Computed values

| Formula | System | Method | Remark | A_iso(¹¹⁵In) [MHz] | ¹¹⁵In dipolar hyperfine coupling T (A∥ = A_iso + 2T) [MHz] |
|---|---|---|---|---|---|
| bixbyite In2O3 | zinc-on-indium substitution paired with a zinc-on-indium substitution, charge -1, spin 1/2, on the In site with 6 O at a mean 2.18 Å and the In site with 6 O at a mean 2.19 Å, about C1 symmetry, nucleus: In with 6 O at 2.14 to 2.21 Å, 3.97 Å from the atom with the most spin | HSE06 | this charge is never the stable one; the isotropic part lacks core polarization | -43.9 | 1.06 |